Within r²SCAN+rVV10, Y₈Si₃PTe₄ (R3̄m, rhombohedral) is found to have an optical absorption per unit volume of a small spherical particle in water between 400 and 700 nm of 14 μm²/μm³ and an optical absorption per unit volume of a small spherical particle in water between 700 and 1350 nm of 4.7 μm²/μm³.

TaCo4B2 (Cmmm) was studied in r²SCAN, where its optical absorption per unit volume of a small spherical particle in water between 400 and 700 nm equals 13 μm²/μm³ and its optical absorption per unit volume of a small spherical particle in water between 700 and 1350 nm equals 3.6 μm²/μm³.

Ca₃AuO (Pm3̄m, cubic) was studied in r²SCAN, where its optical absorption per unit volume of a small spherical particle in water between 400 and 700 nm equals 36 μm²/μm³ and its optical absorption per unit volume of a small spherical particle in water between 700 and 1350 nm equals 15 μm²/μm³.

Zr₃AgZn₂ (P4/mmm, tetragonal) was studied in r²SCAN, where its optical absorption per unit volume of a small spherical particle in water between 400 and 700 nm equals 17 μm²/μm³ and its optical absorption per unit volume of a small spherical particle in water between 700 and 1350 nm equals 4.9 μm²/μm³.

TiMn₅Al₄ (P4/mmm, tetragonal) was studied in r²SCAN, where its optical absorption per unit volume of a small spherical particle in water between 400 and 700 nm equals 16 μm²/μm³ and its optical absorption per unit volume of a small spherical particle in water between 700 and 1350 nm equals 7.1 μm²/μm³.

Within r²SCAN, YIrP (P63/mmc) is found to have an optical absorption per unit volume of a small spherical particle in water between 400 and 700 nm of 24 μm²/μm³ and an optical absorption per unit volume of a small spherical particle in water between 700 and 1350 nm of 6.2 μm²/μm³.

Ba2MgPd3Sb4 (P-4m2) was studied in r²SCAN+rVV10, where its optical absorption per unit volume of a small spherical particle in water between 400 and 700 nm equals 18 μm²/μm³ and its optical absorption per unit volume of a small spherical particle in water between 700 and 1350 nm equals 12 μm²/μm³.

Ni₂PdCu (P4/mmm, tetragonal) was studied in r²SCAN, where its optical absorption per unit volume of a small spherical particle in water between 400 and 700 nm equals 18 μm²/μm³ and its optical absorption per unit volume of a small spherical particle in water between 700 and 1350 nm equals 3.8 μm²/μm³.

Within r²SCAN, CaIn₂Ge₂ (P3̄m1, trigonal) is found to have an optical absorption per unit volume of a small spherical particle in water between 400 and 700 nm of 6.8 μm²/μm³ and an optical absorption per unit volume of a small spherical particle in water between 700 and 1350 nm of 1.3 μm²/μm³.

RhPt₃Al₄ (R3, rhombohedral) was studied in r²SCAN, where its optical absorption per unit volume of a small spherical particle in water between 400 and 700 nm equals 16 μm²/μm³ and its optical absorption per unit volume of a small spherical particle in water between 700 and 1350 nm equals 6.1 μm²/μm³.

Sc2Pt2GaAl3 (Cm) was studied in r²SCAN, where its optical absorption per unit volume of a small spherical particle in water between 400 and 700 nm equals 17 μm²/μm³ and its optical absorption per unit volume of a small spherical particle in water between 700 and 1350 nm equals 5.0 μm²/μm³.

tantalum monohydride (Cccm, orthorhombic) was studied in r²SCAN, where its optical absorption per unit volume of a small spherical particle in water between 400 and 700 nm equals 15 μm²/μm³ and its optical absorption per unit volume of a small spherical particle in water between 700 and 1350 nm equals 5.4 μm²/μm³.

Hf₂ZrPd₄Si₄ (Immm, orthorhombic) was studied in r²SCAN, where its optical absorption per unit volume of a small spherical particle in water between 400 and 700 nm equals 13 μm²/μm³ and its optical absorption per unit volume of a small spherical particle in water between 700 and 1350 nm equals 4.6 μm²/μm³.

Within r²SCAN, Pt₂ZrIn (P6₃/mmc, hexagonal) is found to have an optical absorption per unit volume of a small spherical particle in water between 400 and 700 nm of 10 μm²/μm³ and an optical absorption per unit volume of a small spherical particle in water between 700 and 1350 nm of 7.7 μm²/μm³.

Zr₆FeGe₂ (P6̄2m, hexagonal) was studied in r²SCAN, where its optical absorption per unit volume of a small spherical particle in water between 400 and 700 nm equals 15 μm²/μm³ and its optical absorption per unit volume of a small spherical particle in water between 700 and 1350 nm equals 5.2 μm²/μm³.

Ir₂ZnIn₄ (R3̄m, rhombohedral) was studied in r²SCAN, where its optical absorption per unit volume of a small spherical particle in water between 400 and 700 nm equals 20 μm²/μm³ and its optical absorption per unit volume of a small spherical particle in water between 700 and 1350 nm equals 6.0 μm²/μm³.

Ti₂FeRh (P4/mmm, tetragonal) was studied in r²SCAN, where its optical absorption per unit volume of a small spherical particle in water between 400 and 700 nm equals 12 μm²/μm³ and its optical absorption per unit volume of a small spherical particle in water between 700 and 1350 nm equals 4.6 μm²/μm³.

Pt₁₂Al₃Sb (P4/mmm, tetragonal) was studied in r²SCAN, where its optical absorption per unit volume of a small spherical particle in water between 400 and 700 nm equals 8.9 μm²/μm³ and its optical absorption per unit volume of a small spherical particle in water between 700 and 1350 nm equals 2.3 μm²/μm³.

VFeNiSi (F-43m) was studied in r²SCAN, where its optical absorption per unit volume of a small spherical particle in water between 400 and 700 nm equals 9.5 μm²/μm³ and its optical absorption per unit volume of a small spherical particle in water between 700 and 1350 nm equals 5.4 μm²/μm³.

Within r²SCAN, ordered ScSb₀.₇₅P₀.₂₅ (Cmmm, orthorhombic) is found to have an optical absorption per unit volume of a small spherical particle in water between 400 and 700 nm of 12 μm²/μm³ and an optical absorption per unit volume of a small spherical particle in water between 700 and 1350 nm of 5.1 μm²/μm³.

Y4InC2S (P-6m2) was studied in r²SCAN, where its optical absorption per unit volume of a small spherical particle in water between 400 and 700 nm equals 20 μm²/μm³ and its optical absorption per unit volume of a small spherical particle in water between 700 and 1350 nm equals 6.7 μm²/μm³.

Pd5Au4Al4 (I4/m) was studied in r²SCAN, where its optical absorption per unit volume of a small spherical particle in water between 400 and 700 nm equals 21 μm²/μm³ and its optical absorption per unit volume of a small spherical particle in water between 700 and 1350 nm equals 4.4 μm²/μm³.

TaCoNiZn (F4̄3m, cubic) was studied in r²SCAN, where its optical absorption per unit volume of a small spherical particle in water between 400 and 700 nm equals 10 μm²/μm³ and its optical absorption per unit volume of a small spherical particle in water between 700 and 1350 nm equals 2.9 μm²/μm³.

Within r²SCAN, Hf₄CuN₂ (Cmcm, orthorhombic) is found to have an optical absorption per unit volume of a small spherical particle in water between 400 and 700 nm of 16 μm²/μm³ and an optical absorption per unit volume of a small spherical particle in water between 700 and 1350 nm of 5.9 μm²/μm³.

Zr₂Zn₂Sn (Cmmm, orthorhombic) was studied in r²SCAN, where its optical absorption per unit volume of a small spherical particle in water between 400 and 700 nm equals 13 μm²/μm³ and its optical absorption per unit volume of a small spherical particle in water between 700 and 1350 nm equals 4.3 μm²/μm³.

Within r²SCAN, La₃Y₂ (R3̄m, rhombohedral) is found to have an optical absorption per unit volume of a small spherical particle in water between 400 and 700 nm of 16 μm²/μm³ and an optical absorption per unit volume of a small spherical particle in water between 700 and 1350 nm of 4.3 μm²/μm³.

Within r²SCAN, La3PtAu2 (Immm) is found to have an optical absorption per unit volume of a small spherical particle in water between 400 and 700 nm of 36 μm²/μm³ and an optical absorption per unit volume of a small spherical particle in water between 700 and 1350 nm of 3.3 μm²/μm³.

Within r²SCAN, Ta₁₄NbIr (Cmmm, orthorhombic) is found to have an optical absorption per unit volume of a small spherical particle in water between 400 and 700 nm of 15 μm²/μm³ and an optical absorption per unit volume of a small spherical particle in water between 700 and 1350 nm of 4.8 μm²/μm³.

Within r²SCAN, La2MgAu4Ge3 (P-4m2) is found to have an optical absorption per unit volume of a small spherical particle in water between 400 and 700 nm of 16 μm²/μm³ and an optical absorption per unit volume of a small spherical particle in water between 700 and 1350 nm of 6.3 μm²/μm³.

Hf2Zn3Ga (Pmm2) was studied in r²SCAN, where its optical absorption per unit volume of a small spherical particle in water between 400 and 700 nm equals 14 μm²/μm³ and its optical absorption per unit volume of a small spherical particle in water between 700 and 1350 nm equals 5.6 μm²/μm³.

Within r²SCAN, Sc₅Co₄Ru (P4/mmm, tetragonal) is found to have an optical absorption per unit volume of a small spherical particle in water between 400 and 700 nm of 13 μm²/μm³ and an optical absorption per unit volume of a small spherical particle in water between 700 and 1350 nm of 5.2 μm²/μm³.

PdZn2Al6 (Immm) was studied in r²SCAN, where its optical absorption per unit volume of a small spherical particle in water between 400 and 700 nm equals 7.3 μm²/μm³ and its optical absorption per unit volume of a small spherical particle in water between 700 and 1350 nm equals 8.1 μm²/μm³.